First-principles data

[r2SCAN meta-GGA] HgSrAs (P-6m2), cell parameters taken from SrAuAs: single-crystal elastic constant C44 = 33.18 GPa
[PET-OMAD-S (machine-learned potential)] Mo2VTi2 (R-3m): single-crystal elastic constant C44 = 47.87 GPa, ν_H = 0.400, longitudinal sound velocity v_l (polycrystalline) = 5.329 km/s, transverse elastic wave velocity in the polycrystal = 2.180 km/s, Debye temperature from elastic constants = 298.4 K
[DFT (PBEsol)] CuNi4Pt3 (I4/mmm): single-crystal elastic constant C44 = 129.8 GPa, ν_H = 0.327, longitudinal sound velocity v_l (polycrystalline) = 4.908 km/s, transverse elastic wave velocity in the polycrystal = 2.491 km/s, Debye temperature from elastic constants = 359.1 K
[MACE-MPA-0 (machine-learned potential)] LuSiO (R-3m): single-crystal elastic constant C44 = 85.11 GPa, ν_H = 0.255, longitudinal sound velocity v_l (polycrystalline) = 5.684 km/s, transverse elastic wave velocity in the polycrystal = 3.260 km/s, Debye temperature from elastic constants = 426.6 K
[PET-MAD-S 1.6 (machine-learned potential)] Ag6CdGa (P4/mmm), on the lattice of Ag6ZnGa: single-crystal elastic constant C44 = 42.74 GPa, ν_H = 0.378, longitudinal sound velocity v_l (polycrystalline) = 3.545 km/s, transverse elastic wave velocity in the polycrystal = 1.571 km/s, Debye temperature from elastic constants = 206.2 K
[PET-OMAD-S (machine-learned potential)] AlGaIr2Zr2 (P-6m2): single-crystal elastic constant C44 = 17.26 GPa, ν_H = 0.415, longitudinal sound velocity v_l (polycrystalline) = 4.030 km/s, transverse elastic wave velocity in the polycrystal = 1.533 km/s, Debye temperature from elastic constants = 203.0 K
[MACE-MPA-0 (machine-learned potential)] Hf3CrSc3N8 (R-3m): single-crystal elastic constant C44 = 136.1 GPa, ν_H = 0.226, longitudinal sound velocity v_l (polycrystalline) = 7.004 km/s, transverse elastic wave velocity in the polycrystal = 4.168 km/s, Debye temperature from elastic constants = 604.9 K
[PET-OMAD-S (machine-learned potential)] In2Ta2C (R-3m): single-crystal elastic constant C44 = 66.01 GPa, ν_H = 0.280, longitudinal sound velocity v_l (polycrystalline) = 4.396 km/s, transverse elastic wave velocity in the polycrystal = 2.431 km/s, Debye temperature from elastic constants = 312.9 K
[MACE-MPA-0 (machine-learned potential)] Pb2Ni2LaCa (P-3m1): single-crystal elastic constant C44 = 33.82 GPa, ν_H = 0.321, longitudinal sound velocity v_l (polycrystalline) = 3.376 km/s, transverse elastic wave velocity in the polycrystal = 1.734 km/s, Debye temperature from elastic constants = 202.1 K
[PET-OMat-S (machine-learned potential)] Zn2PdIr2FeTi2 (P-4m2): single-crystal elastic constant C44 = 103.3 GPa, ν_H = 0.326, longitudinal sound velocity v_l (polycrystalline) = 5.051 km/s, transverse elastic wave velocity in the polycrystal = 2.565 km/s, Debye temperature from elastic constants = 354.8 K
[PET-MAD-S 1.6 (machine-learned potential)] PdSrAs (P-6m2): single-crystal elastic constant C44 = 30.02 GPa, ν_H = 0.314, longitudinal sound velocity v_l (polycrystalline) = 4.123 km/s, transverse elastic wave velocity in the polycrystal = 2.146 km/s, Debye temperature from elastic constants = 249.1 K
[PET-OMat-S (machine-learned potential)] Bi2NiU (P4/nmm) (remark: not the ground state): single-crystal elastic constant C44 = 15.79 GPa, ν_H = 0.345, longitudinal sound velocity v_l (polycrystalline) = 2.839 km/s, transverse elastic wave velocity in the polycrystal = 1.381 km/s, Debye temperature from elastic constants = 160.7 K